Simulation summary

## Ca$_{2}$AuSi$_{3}$ in Fmmm
r2SCAN results
compression modulus: 76 GPa

## NH$_{4}$HS$_{2}$O$_{7}$ in P2$_{1}$/c
r2SCAN+rVV10 results
N 2p electron count per atom (filled states): 4.2
N 2p-band center vs. VBM (occupied states): -6.08 eV
H 1s electron count per atom (filled states): 0.4
H 1s-band center vs. VBM (occupied states): -6.56 eV
S 3p electron count per atom (filled states): 1.4
S 3p-band center vs. VBM (occupied states): -6.30 eV

## RbPbScBr6 in P-31c
r2SCAN+rVV10 results
effective hole mass parallel to the ab plane: 7.9 m0
c-axis hole effective mass: 12 m0

## AgCu$_{2}$TeS in P2$_{1}$/m
r2SCAN results
compression modulus: 48 GPa

## Sc$_{2}$Mg$_{2}$Ni$_{3}$ in R$\bar{3}$m
r2SCAN results
imaginary dielectric function ε$_{2}$ (interband only) at 0.5 eV: 50
imaginary dielectric function ε$_{2}$ (interband only) at 0.75 eV: 39
imaginary dielectric function ε$_{2}$ (interband only) at 1 eV: 46
imaginary dielectric function ε$_{2}$ (interband only) at 1.25 eV: 27
imaginary dielectric function ε$_{2}$ (interband only) at 1.5 eV: 22
imaginary dielectric function ε$_{2}$ (interband only) at 2 eV: 13

## C24H18Cu2I2N4O3 in C2
r2SCAN+rVV10 results
b-axis electron effective mass: 3.4 m0
conduction-band effective mass at 19° from [10$\bar{1}$]: 11 m0

## Tl$_{2}$MoI$_{6}$ in R$\bar{3}$
HSE06 results
theoretical spin-resolved band gap (one channel): 2.61 eV

## YMnGaO5 in Pbam
r2SCAN+U results
saturation magnetic polarisation J$_{s}$: 0.40 T